| Formula | Symmetry | System | measured | Functional | Computed band-gap energy [eV] |
|---|---|---|---|---|---|
| C5H8Se3 | C2/c | - | - | HSE06+D3 | 2.67 |
| Ag<sub>3</sub>AuSb<sub>4</sub>Te<sub>4</sub> | P1 | Cm order | - | DFT-HSE06 | 0.00 |
| ICl<sub>3</sub> | P-1 | at 1 GPa | - | HSE06+D3 | 2.75 |
| MoAs<sub>2</sub> | Cmc2<sub>1</sub> | -1% biaxial strain in the (001) plane | unstrained MoAs2 (C2/m): band gap = 0 eV (a metal, no gap) | PBEsol+DMFT | 0.00 |
| Hf<sub>2</sub>Zr<sub>4</sub>FeSn<sub>2</sub> | Amm2 | - | - | DFT-HSE06 | 0.00 |
| C<sub>14</sub>H<sub>8</sub>S<sub>6</sub> | P2<sub>1</sub>/c | at 4 GPa | - | mBEEF | 0.95 |
| Hf<sub>3</sub>Pb | Cmcm | - | - | DFT-HSE06 | 0.00 |
| RbIBr<sub>2</sub> | R-3m | - | - | DFT-r2SCAN | 2.24 |